Calculated properties

A substitutional Al impurity at the Mo site in 2H-molybdenum(IV) telluride was studied in r²SCAN+rVV10, where its r$_{min}$(Al–Te), charge state q = -1 equals 2.73 Å, its Al off-site displacement, q = -1 equals 0.06 Å, its r$_{min}$(Al–Te), charge state q = -2 equals 2.73 Å and its Al off-site displacement, q = -2 equals 0.09 Å. Within DD-RSH-CAM, a substitutional Al impurity at the As site in alpha-arsenic(III) telluride (Wyckoff position 4i, 6-fold coordinated by Te, average bond length 2.88 Å) is found to have a r$_{min}$(Al–Te), charge state q = 0 of 2.71 Å and an Al off-site displacement, q = 0 of 0.14 Å. Interstitial Al in ZnTe (zinc telluride) was studied in DD-RSH-CAM (remark: this charge state isn't settled), where its r$_{min}$(Al–Te), charge state q = +3 equals 2.61 Å and its r$_{min}$(Al–Zn), charge state q = -1 equals 2.52 Å.